DFT results

compound & symmetry & functional & remark & heat of formation [eV atom⁻¹] \\
\hline
SbIn3O6 & R3 & SevenNet-l3i5+D3(BJ) (machine-learned potential) & - & -1.5 \\
WMoSTe3 & P3m1 & rev-vdW-DF2 & - & -0.3 \\
SnPb2CGe2 & I-4m2 & PET-OMat-S (machine-learned potential) & - & 0.7 \\
iridium cobalt silicide IrCoSi2 & P4/mmm & TPSS & - & -0.4 \\
TiCd2 intermetallic & P63/mmc & SevenNet-0 (machine-learned potential) & - & 0.1 \\
vanadium nickel silicide VNiSi & Pnma & DFT-PBE & - & -0.6 \\
Al6P5As & P3m1 & DFT-PBEsol & - & -0.5 \\
MgGeN2 & P-6m2 & DFT-PBEsol & - & -0.2 \\
CaCdAsI & Pmm2 & PBE+SOC & - & -0.8 \\
Ag4PdAuSn2 & Pm & TPSS & doubtful: it includes the strain energy of another functional's geometry & -0.1 \\
V3Re7 & P3m1 & DFT-PBEsol & - & 0.1 \\
manganese tin titanium oxide Mn2SnTiO6 & R3 & DFT-PBEsol & - & -2.0 \\